Computed values

rev-vdW-DF2 run on SiO2(101) (α-cristobalite, 4.9 single silanols/nm²), band of the Si-O stretch of OH bonded to Si (mixed with the motion of the slab's own bonds; bend of OH bonded to Si; the lower in wavenumber of 2 such; one mode per cell) at the reacting site after the step O-HfI3* + H2S → O-HfI2(SH)* + HI (earlier: HfI4 binds at O-H and loses I as HI), 1.6 nm² cell (remark: not checked against measurements; the product may have lower forms) finished: absolute IR intensity A per cell (E-field perpendicular to the surface) = 47 km/mol